Computed values

β-Ga2O3 in C2/m, Mg on Ga's site next to interstitial Ga, charge +1, spin 1/2, on the Ga site with 6 O at a mean 2.00 Å, about C1 symmetry, nucleus: O with 2 Ga at 1.82 Å and 1 Mg at 2.05 Å, 2.92 Å from the atom with the most spin; r2SCAN on HSE06 geometries (remark: this charge is never the stable one; in a test radical the isotropic part was over 25% off the all-electron value); isotropic hyperfine parameter a for ¹⁷O: -79.5 MHz; electron–nuclear dipolar coupling constant T for ¹⁷O (A∥ = A$_{iso}$ + 2T): -14.3 MHz
ordered Hf$_{0.5}$Zr$_{0.5}$O$_2$ in Pc, $\mathrm{Sc_{Hf}}$–$\mathrm{F_{O}}$ complex, polar orthorhombic phase, Hf and Zr in alternate (001) planes, charge -1, spin 1/2, on the O site with 2 Hf and 1 Zr at a mean 2.11 Å, about C1 symmetry, nucleus: O with 2 Hf at 2.03 to 2.16 Å and 1 Zr at 2.12 Å, 3.51 Å from the atom with the most spin; PBEsol on HSE06 geometries; isotropic hyperfine parameter a for ¹⁷O: -17.8 MHz; electron–nuclear dipolar coupling constant T for ¹⁷O (A∥ = A$_{iso}$ + 2T): -2.63 MHz; ¹⁷O C$_Q$: 1.39 MHz; ∫(ρ↑ − ρ↓) dV over the atom's Voronoi cell: 0.047 electrons
alpha-Al$_2$O$_3$ in R-3c, $\mathrm{Ge_{Al}}$–$\mathrm{F_{O}}$ complex, charge +1, spin 1/2, about C1 symmetry, nucleus: O with 3 Al at 1.86 to 1.96 Å and 1 Ge at 1.91 Å, 1.91 Å from the atom with the most spin; r2SCAN on HSE06 geometries (remark: this charge is never the stable one; in a test radical the isotropic part was over 25% off the all-electron value); isotropic hyperfine parameter a for ¹⁷O: -108 MHz; electron–nuclear dipolar coupling constant T for ¹⁷O (A∥ = A$_{iso}$ + 2T): -20.1 MHz
monoclinic ZrO$_2$ in P2$_1$/c, $\mathrm{V_{O}}$–$\mathrm{Mg_{Zr}}$ complex, charge +1, spin 1/2, on the O site with 3 Zr at a mean 2.09 Å, about C1 symmetry, nucleus: O with 1 Mg at 2.19 Å and 2 Zr at 2.21 to 2.31 Å, with the most spin; PBEsol on HSE06 geometries (remark: this charge is never the stable one); isotropic hyperfine parameter a for ¹⁷O: -23.8 MHz; electron–nuclear dipolar coupling constant T for ¹⁷O (A∥ = A$_{iso}$ + 2T): -93.1 MHz; ¹⁷O C$_Q$: -10.1 MHz; ∫(ρ↑ − ρ↓) dV over the atom's Voronoi cell: 0.634 electrons
rutile TiO$_2$ in P4$_2$/mnm, point defect $\mathrm{Os_{Ti}}$, charge 0, spin 1, about D2h symmetry, nucleus: O with 3 Ti at 1.94 to 1.98 Å, 4.59 Å from the atom with the most spin, mean of 8 alike; DD-PBE0 on HSE06 geometries; isotropic hyperfine parameter a for ¹⁷O: -0.11 MHz; electron–nuclear dipolar coupling constant T for ¹⁷O (A∥ = A$_{iso}$ + 2T): -0.27 MHz; ¹⁷O C$_Q$: 1.48 MHz; ∫(ρ↑ − ρ↓) dV over the atom's Voronoi cell: 0.002 electrons
hexagonal La2O3 in P-3m1, Hf on La's site next to a vacancy of La, charge +1, spin 1/2, about C1 symmetry, nucleus: O with 4 La at 2.41 to 2.68 Å, 3.61 Å from the atom with the most spin; DD-PBE0 on HSE06 geometries (remark: a lower, rearranged state exists); isotropic hyperfine parameter a for ¹⁷O: -2.92 MHz; electron–nuclear dipolar coupling constant T for ¹⁷O (A∥ = A$_{iso}$ + 2T): -3.09 MHz; ¹⁷O C$_Q$: -1.58 MHz; ∫(ρ↑ − ρ↓) dV over the atom's Voronoi cell: 0.017 electrons
cubic Y2O3 in Ia-3, N on O's site next to interstitial H, charge +1, spin 1/2, about C1 symmetry, nucleus: O with 4 Y at 2.25 to 2.34 Å, 3.02 Å from the atom with the most spin; DFT-HSE06 (remark: this charge is never the stable one); isotropic hyperfine parameter a for ¹⁷O: -2.42 MHz; electron–nuclear dipolar coupling constant T for ¹⁷O (A∥ = A$_{iso}$ + 2T): -2.87 MHz; ¹⁷O C$_Q$: -1.08 MHz; EFG asymmetry parameter η: 0.50; ∫(ρ↑ − ρ↓) dV over the atom's Voronoi cell: 0.016 electrons; PAW-sphere p spin population of the atom: 0.014 electrons
ZrSiO4 in I41/amd, La on Zr's site next to La on Zr's site, charge +2, spin 2, about C2 symmetry, nucleus: O with 1 Si at 1.66 Å, 1 Zr at 2.15 Å and 1 La at 2.73 Å, 5.14 Å from the atom with the most spin, mean of 2 alike; DFT-HSE06 (remark: the defect's images may have set the spin's place); isotropic hyperfine parameter a for ¹⁷O: -16.0 MHz; electron–nuclear dipolar coupling constant T for ¹⁷O (A∥ = A$_{iso}$ + 2T): -20.2 MHz; ¹⁷O C$_Q$: -8.24 MHz; EFG asymmetry parameter η: 0.84; ∫(ρ↑ − ρ↓) dV over the atom's Voronoi cell: 0.501 electrons; l = 0 projected spin population in the atom's PAW sphere: 0.011 electrons
baddeleyite-type HfO$_2$, $\mathrm{Cu_{i}}$–$\mathrm{Mg_{Hf}}$ complex, charge +2, spin 1/2, about C1 symmetry, nucleus: O with 2 Hf at 2.12 to 2.17 Å and 1 Mg at 2.15 Å, with the most spin; DD-PBE0 on HSE06 geometries; isotropic hyperfine parameter a for ¹⁷O: -41.9 MHz; electron–nuclear dipolar coupling constant T for ¹⁷O (A∥ = A$_{iso}$ + 2T): -119 MHz; ¹⁷O C$_Q$: -14.2 MHz; ∫(ρ↑ − ρ↓) dV over the atom's Voronoi cell: 0.791 electrons
bixbyite In$_2$O$_3$ in Ia-3, $\mathrm{O_{i}}$–$\mathrm{Zr_{In}}$ complex, charge 0, spin 1/2, on the In site with 6 O at a mean 2.19 Å, about C1 symmetry, nucleus: O with 1 Zr at 2.01 Å, 1 O at 2.09 Å and 1 In at 2.10 Å, part of the defect and with the most spin; DD-PBE0 on HSE06 geometries (remark: this charge is never the stable one); isotropic hyperfine parameter a for ¹⁷O: -45.9 MHz; electron–nuclear dipolar coupling constant T for ¹⁷O (A∥ = A$_{iso}$ + 2T): -91.5 MHz; ¹⁷O C$_Q$: -9.34 MHz; ∫(ρ↑ − ρ↓) dV over the atom's Voronoi cell: 0.570 electrons
alpha-quartz SiO$_2$, $\mathrm{S_{O}}$–$\mathrm{Al_{Si}}$ complex, charge +2, spin 1/2, about C1 symmetry, nucleus: O with 1 S at 1.58 Å and 1 Si at 1.74 Å, 1.58 Å from the atom with the most spin; r2SCAN on HSE06 geometries (remark: in a test radical the isotropic part was over 25% off the all-electron value); isotropic hyperfine parameter a for ¹⁷O: -29.9 MHz; electron–nuclear dipolar coupling constant T for ¹⁷O (A∥ = A$_{iso}$ + 2T): -29.8 MHz
HfSiO4 in I41/amd, Sc on Hf's site, charge +1, spin 1, about C1 symmetry, nucleus: O with 1 Si at 1.67 Å, 1 Hf at 2.15 Å and 1 Sc at 2.77 Å, 2.87 Å from the atom with the most spin; PBEsol on HSE06 geometries (remark: a lower, rearranged state exists); isotropic hyperfine parameter a for ¹⁷O: -12.1 MHz; electron–nuclear dipolar coupling constant T for ¹⁷O (A∥ = A$_{iso}$ + 2T): -31.3 MHz; ¹⁷O C$_Q$: -5.88 MHz; ∫(ρ↑ − ρ↓) dV over the atom's Voronoi cell: 0.463 electrons